First-principles data

crystal	space group	system	measured	functional	remark	result
Br₄CsGeRb	I4mm	+1% biaxial strain in the (110) plane	-	DFT (r2SCAN)	without LO-TO splitting	highest-frequency Γ mode without LO–TO splitting 130 1/cm
ILi₆O₅P	F4̄3m	-	-	SevenNet-0+D3(BJ) (machine-learned potential)	without LO-TO splitting	highest-frequency Γ mode without LO–TO splitting 991 1/cm
PtRhSc₂	P4/mmm	-	-	hybrid DFT (HSE06)	-	formation energy per atom -1.32 eV/atom
Sr2STe	R-3m	-	-	DFT (r2SCAN)	-	mean atomic volume 32.4 Å³ per atom
rhombohedral NiF3	R-3c	-	-	HSE12s	-	mean atomic volume 11.5 Å³ per atom
Co₃CuTa₂	R3̄m	+4.5% shear strain between [0001] and [1-100]	-	WC	-	DOS near E_F (about ±0.2 eV) 1.071 states/eV per atom; E_strained − E_unstrained 8.299 meV atom⁻¹; shear stress τ 4.715 GPa
BeAg2GeTe3Se	P1	+3% biaxial strain in the (001) plane	-	DFT (r2SCAN)	-	mean atomic volume 27.6 Å³ per atom
Al₂CuTi	P4/mmm	-	-	PET-OMAD-S (machine-learned potential)	without LO-TO splitting	highest-frequency Γ mode without LO–TO splitting 364 1/cm
BaN₂Zr	R3̄m	-	-	DFT (r2SCAN)	-	formation energy per atom -1.40 eV/atom
MoRh5	P-62m	-	-	hybrid DFT (HSE06)	-	mean atomic volume 13.7 Å³ per atom
TeZr₂	P3̄m1	-	-	HSE12s	without LO-TO splitting	highest-frequency Γ mode without LO–TO splitting 246 1/cm
Ba2Nb2O7	C2/m	at 16 GPa	-	hybrid DFT (HSE06)	without LO-TO splitting	highest-frequency Γ mode without LO–TO splitting 880 1/cm
RhTa	P4/nmm	-	RhTa (phase not stated): band gap 0 eV (a metal, no gap)	DFT (r2SCAN)	-	calculated band gap 0.00 eV
Al₂As₃Ga₂N	Pmm2	-	-	DFT (LDA)	-	calculated band gap 0.00 eV
ordered Mg₀.₇₅Cd₀.₂₅O	C2/m	-	-	PET-MAD-S 1.6 (machine-learned potential)	-	wavenumber of the lowest-lying optical phonon at the Brillouin zone centre (negative if imaginary) 151.2 1/cm; mean phonon thermal conductivity κ_ph at a temperature of 300 K 7.314 W/m·K; κ_l,avg (300 K, no isotope scattering) 7.480 W/m·K
AsCl₆K₂Tl	R3	+0.8% biaxial strain in the (11-20) plane	-	DFT-PBEsol	-	calculated band gap 2.05 eV